{"formula": "Pb at the Σ9 (221)[1-10] symmetric tilt grain boundary in fcc Au", "case": "substituting on the most compressed Au site, one solute atom per 0.77 nm²", "xc": "r2SCAN", "remark": "this method missed its lab check", "solute binding energy relative to a substitutional site in bulk Au, negative if bound [eV]": -0.06}